First-principles data

| Formula | Symmetry | Case | Method | Remark | Result |
|---|---|---|---|---|---|
| Nb2ZrHf3N6 | P3m1 | biaxially strained by +1.2% in the (0001) plane | GGA-PBE | doubtful | ΔE vs. the undeformed cell 4.026 meV/atom |
| TiCoF6 | Fm-3m | biaxially strained by -3% in the (001) plane | HSE06 hybrid DFT | not the ground state | theoretical energy band gap 3.03 eV |
| Al3PAs2 | P3m1 | biaxially strained by +0.5% in the (0001) plane | GFN1-xTB (tight binding) | - | ΔE vs. the undeformed cell 0.472 meV/atom; average in-plane stress (tensile positive) 0.687 GPa |
| BST50 | Cm | ε = -1.5% along [010], all other strain components zero | rigid-ion Morse (force field) | doubtful | ΔE vs. the undeformed cell 2.158 meV/atom; σ_uniaxial (tensile > 0) -3.806 GPa |